First-principles data

Formula; System; Functional; Remark; Isotropic ¹⁷O hyperfine coupling a [MHz]; Axial ¹⁷O hyperfine coupling b (A∥ = a + 2b) [MHz]; Quadrupole coupling eQVzz/h of ¹⁷O [MHz]; Field-gradient asymmetry η; Net spin on the atom (in its Voronoi cell) [electrons]; Net s spin on the atom (in its PAW sphere) [electrons]
monoclinic HfO2; Mg_{Hf}-S_{O}, charge +1, spin 1/2, on the O site with 3 Hf at a mean 2.08 Å, about C1 symmetry, nucleus: O with 3 Hf at 2.06 to 2.16 Å, 2.57 Å from the atom with the most spin; DFT-HSE06; this charge is never the stable one; -27.2; -14.4; 1.23; 0.57; 0.088; 0.004